Calculated properties

| compound | symmetry | case | functional | remark | result |
|---|---|---|---|---|---|
| Na2CaOF2 | P4/mmm | neutral Na vacancy, 24-atom cell | PBE | - | mean outward NN displacement Δr around the defect 0.117 Å; largest atomic shift in the host crystal 0.163 Å |
| VWS₄ | P6̄m2, No. 187 | chromium incorporated on the tungsten sublattice, 1 in 4 | PBE+D3(BJ) | - | unit cell dimension a 3.130 Å; c-axis length 11.81 Å; mean distance between the dopant and its 6 nearest neighbours 2.324 Å; change in cell volume per atom -1.271 % |
| ordered Sc₀.₅In₀.₅N | P6̄m2, No. 187 | neutral interstitial nitrogen, 32-atom cell | PBEsol | - | largest atomic shift in the host crystal 0.177 Å |
| (111)-oriented cubic silver oxide surface | - | 5.4 Å film | PBEsol | - | EA 4.68 eV |
| (112̄0)-oriented TaLi₂SbO₆ surface | R3̄, No. 148 | 5.2 Å film | r2SCAN | - | calculated smallest direct gap 3.354 eV |
| CuSnO₂ | P4mm, No. 99 | atomically thin sheet, 3 layers | rVV10 | - | calculated energy band gap 0.00 eV |
| ordered Ge₀.₅Si₄.₅C₂ | Cm, No. 8 | - | LDA | - | density of states N(E) averaged over approximately EF ± 0.4 eV 0.107 states/eV per atom |
| potassium hexafluoroplatinate(IV) | P3̄m1, No. 164 | (101̄0) slab, 20.4 Å film | HSE06@PBE | - | EA 2.79 eV |
| (010)-oriented Ti₂ZrN₃ surface | Immm, No. 71 | 4.4 Å film | PET-OMat-S (machine-learned potential) | - | surface energy σ 1.16 J/m² |
| (111)-oriented Cu3Au-type Pt₃V surface | - | 6.8 Å film | r2SCAN | - | density of states N(E) averaged over approximately EF ± 0.2 eV 1.074 states/eV per atom; degree of spin polarisation around EF 29.66 %; maximum spin magnetic moment on a single atom 1.859 μB |
| ordered BiSbSe₁.₅Te₁.₅ | Pm, No. 6 | atomically thin sheet, 2 layers | PBE+D3(BJ) | doubtful | ionization potential 5.02 eV |
| lead selenite | - | atomically thin sheet | PBEsol | - | hole conductivity effective mass (directional harmonic mean) 2.241 m_e |